r²SCAN run on YbIrH3 [No. 221] finished: r2SCAN electrical resistivity anisotropy ratio (max/min) = 1, r2SCAN relative temperature coefficient of the electron-phonon resistivity, d(ln ρ)/dT, at 300 K = 0.574 % per K